First-principles data

Lithium substituting for aluminum in AlN (aluminum nitride) (charge -1, spin 1/2, about C3v symmetry, nucleus: N with 4 Al at 1.89 to 1.91 Å, 2.88 Å from the atom with the most spin, mean of 3 alike) was studied in PBEsol on HSE06 geometries, where its ¹⁴N isotropic hyperfine coupling constant equals 2.51 MHz, its nitrogen-14 anisotropic hyperfine parameter (A∥ − a)/2 equals 2.45 MHz, its quadrupolar coupling constant CQ for nitrogen-14 equals 0.20 MHz and its integrated spin magnetization in the atom's Voronoi volume equals 0.046 electrons.
an Ti atom inserted into amorphous TaN (largest-void insertion with ionic relaxation, mean of the per-site values) was studied in RPBE on r2SCAN geometries (remark: the same calculation in r2SCAN missed its lab check; a learned potential made the glass; an estimate, as the glass settled further at some sites; single hops understate the barrier to diffusion), where its solution energy at the saddle point of the lowest-barrier hop, relative to bulk Ti equals 0.80 eV.